Computed values

| Compound | Space group | Theory | Remark | Result |
|---|---|---|---|---|
| SrYAgTe3 | No. 11 | r²SCAN+rVV10 | - | calculated minimum direct energy gap 0.94 eV; calculated electronic band gap E_g with SOC included 0.72 eV |
| Co3NbO8 | P1 | hybrid DFT (HSE06) | - | calculated minimum direct energy gap 2.29 eV |
| LiPr2(CN2)2F3 | No. 15 | hybrid DFT (HSE06) | 4f levels left out | calculated minimum direct energy gap 5.09 eV |
| BiZnIn2O6 | No. 146 | hybrid DFT (HSE06) | - | calculated minimum direct energy gap 1.15 eV; calculated electronic band gap E_g with SOC included 0.77 eV |
| C8H10N4O4 | No. 2 | hybrid DFT (HSE06) | - | calculated minimum direct energy gap 3.74 eV; calculated electronic band gap E_g with SOC included 3.74 eV |
| C22H18CuN2O18Yb2 | No. 2 | hybrid DFT (HSE06) | - | calculated minimum direct energy gap 3.89 eV |
| V5Se2S2 | No. 12 | hybrid DFT (HSE06) | - | calculated minimum direct energy gap 1.40 eV |
| BaGeSe2 | No. 26 | hybrid DFT (HSE06) | - | calculated minimum direct energy gap 1.37 eV; calculated electronic band gap E_g with SOC included 1.25 eV |
| SrZr6O2F22 | No. 186 | hybrid DFT (HSE06) | - | calculated minimum direct energy gap 6.78 eV; calculated electronic band gap E_g with SOC included 6.77 eV |
| Hg2CdTe2Se | No. 36 | hybrid DFT (HSE06) | - | calculated minimum direct energy gap 0.48 eV; calculated electronic band gap E_g with SOC included 0.24 eV; calculated lowest direct energy gap with spin–orbit effects 0.24 eV |
| Cs2CaH4 | No. 139 | hybrid DFT (HSE06) | - | calculated minimum direct energy gap 4.10 eV; calculated electronic band gap E_g with SOC included 4.07 eV |
| PbCd3(CO3)4 | R32 | hybrid DFT (HSE06) | - | calculated minimum direct energy gap 5.63 eV; calculated electronic band gap E_g with SOC included 4.90 eV; calculated lowest direct energy gap with spin–orbit effects 4.92 eV |